Simulation summary

Q: What does optB88-vdW//rev-vdW-DF2 give for Ir(acac)3* + H* → Ir(acac)2* + Hacac* on Ir(100) (Hacac: acetylacetone (enol), acac: acetylacetonate) (remark: the same calculation in rev-vdW-DF2 missed its lab check; only an estimate, as no saddle converged)?
A: The ΔE‡ from the separately adsorbed reactants is 2.27 eV.

Task: estimate the RPBE//r2SCAN+rVV10 result for 4H-SiC(0001):H (one H per top Si atom) following adsorption of 4.1 HF per square nanometre (0.98 nm² surface cell) (remark: a rebuilt layer, which a real surface needn't reach; on the hexagonally stacked one of this polytype's two terraces; r2SCAN+rVV10 missed its lab check on level shifts).
Answer: shift of the vacuum level from the unmodified surface, relative to the potential deep in the slab 0.59 eV

Task: estimate the r2SCAN+rVV10 result for polar orthorhombic (Pca21) HfO2 with Be on 3.12% of the cation sites and compensating vacancies on 1.56% of the O sites (clamped to the polar phase's (111) plane at 0% biaxial strain, in its own lowest orientation, one quasi-random Hf31BeO63 cell).
Answer: average effective coordination number of Be 3.0, average bond length of Be 1.565 Å, average effective coordination number of Hf 6.7, average bond length of Hf 2.126 Å, average effective coordination number of O 3.3 and average bond length of O 2.100 Å

Task: estimate the harmonic transition-state theory on RPBE//rev-vdW-DF2 result for the reaction AlI3* → AlI2* + I* on Al/Ir-terminated IrAl(110) precovered with 9.8 F per nm² (1.02 nm² cell) (remark: the layer has a lower arrangement that the search missed; the barrier may be too high, as the path starts above the reactants' lowest state; the saddle has no imaginary mode on a rigid slab; the surface itself rearranges; the layer rearranges into a higher form than its reference, and a lower one may exist; the search may have missed a lower arrangement of the layer; may include a further rebuilding of the surface; may be too fast, as any rise to the separated fragments isn't counted).
Answer: decadic logarithm of the reactive sticking coefficient at 300 °C in the absence of blocking by the layer 0.0

Task: estimate the DD-RSH-CAM result for Cr_{Y} in rhombohedral yttrium oxide fluoride in R-3m, no. 166.
Answer: nearest-neighbour Cr–O distance, charge state 0 1.87 Å, magnitude of the Cr displacement from its lattice site for defect charge 0 0.49 Å, nearest-neighbour Cr–O distance, charge state -1 2.00 Å, magnitude of the Cr displacement from its lattice site for defect charge -1 0.70 Å, nearest-neighbour Cr–O distance, charge state -2 2.00 Å and magnitude of the Cr displacement from its lattice site for defect charge -2 0.87 Å

Q: What does hybrid DFT (HSE06) give for Ag_{Si} in low quartz (silicon dioxide) (total magnetic moment 1 μB for q = -2 and 0 μB for q = -3, metastable configuration at q = -2) (remark: an unsure charge correction; such values missed their lab check)?
A: The reorganisation energy λ for q = -2, starting at the q = -3 equilibrium geometry is 1.54 eV and the reorganisation energy λ for q = -3, starting at the q = -2 equilibrium geometry is 1.40 eV.

Q: What does HSE06 on r2SCAN geometries give for an O atom (bonded to 4 Zn at 1.93 to 2.10 Å) in amorphous Ga-Zn-O with Ga:Zn = 1:5 (non-defective cell, melt-quench realization 3) (remark: such values missed their lab check; a learned potential made the glass)?
A: The ¹⁷O quadrupole coupling constant (C_Q) is -2.33 MHz.

Task: estimate the LAK on r2SCAN geometries result for an In atom (bonded to 6 O; 3.33 Å from the defect) at interstitial H (charge -1; as H on metal; nearest metals In at 1.8 Å, Ga at 1.9 Å, Zn at 2.5 Å, Zn at 3.2 Å and In at 3.3 Å) in a-InGaZnO (In:Ga:Zn = 2:1:3) (remark: such values missed their lab check, which had only other elements; a learned potential made the glass; usually not the lowest form at this charge; includes a lasting rearrangement of the glass).
Answer: ¹¹⁵In quadrupolar coupling constant C_Q -190 MHz

Task: estimate the HISS result for the Ge dangling bond backed by Ge_2O, with added NH2, in the interface region of Al2O3 on a Ge(001) substrate (0.8 Å into the germanium from its upper (001) interface with Al2O3 (interface 1)) (remark: one site in one model; the site was built around H, so may be tight; a lower structure may be missing; the passivant also bonds to other atoms; not checked against measurements).
Answer: binding energy (positive if bound) relative to a free NH2 radical, charge 0 before and after 3.61 eV, NH2 dissociation energy to the free NH2 radical, Fermi level at the valence-band edge of germanium 3.61 eV, E_b relative to an isolated NH2 radical (positive if bound), E_F at midgap of Ge 3.45 eV and energy to remove the bound NH2 as a free radical, with E_F at the CBM of Ge 2.98 eV

Q: What does RPBE//rev-vdW-DF2 give for CH3OH on Rh(111) in the presence of preadsorbed Cp (1.9 × 10¹⁴ cm⁻²) (surface cell area 1.57 nm²) (remark: the same calculation in rev-vdW-DF2 missed its lab check on clean surfaces; the clean surface's cell may differ in width; it binds differently on the clean surface)?
A: The change in adsorbate binding energy from the clean surface (positive = weakened, negative = strengthened) is 0.03 eV.

Q: What does DD-RSH-CAM give for Re_{Ce} in ceria (cerium(IV) oxide) in Fm-3m, no. 225 (remark: spin-orbit coupling matters here, and is left out; less sure for a partly filled d or f shell; r2SCAN misplaces the host's 4f levels)?
A: The (+2/+3) charge transition level above the VBM is 2.70 eV, the (+2/+3) charge transition level below the CBM is 2.43 eV, the (+1/+2) charge transition level above the VBM is 3.04 eV and the (+1/+2) charge transition level below the CBM is 2.10 eV.

Task: estimate the r2SCAN on HSE06 geometries result for V_{La}–Hf_{La} in A-type lanthanum(III) oxide (charge state +1, total spin 1/2, approximate point group C1) (remark: a lower, rearranged state exists).
Answer: spin population summed over all Hf atoms 0.00 electrons, spin population summed over all La atoms 0.00 electrons and spin population summed over all O atoms 1.00 electrons